## M'-yttrium orthotantalate (space group P2/c), (010)-oriented surface, 16.6 Å film
LDA results
conduction band minimum below the vacuum level: 3.75 eV